{"formula": "trigonal B32F3Mg8Sc24", "sg": "P3m1", "xc": "DFT (r2SCAN)", "heat of formation [eV per atom]": -0.88}
{"formula": "Bi2Sn2O7", "sg": "Cc", "xc": "DFT (r2SCAN)", "heat of formation [eV per atom]": -1.63}
{"formula": "rhombohedral Cl4I2LaY", "sg": "R32", "xc": "hybrid DFT (HSE06)", "heat of formation [eV per atom]": -2.25}
{"formula": "cubic BPt6Sc2", "sg": "Fm-3m", "xc": "DFT (r2SCAN)", "heat of formation [eV per atom]": -1.01}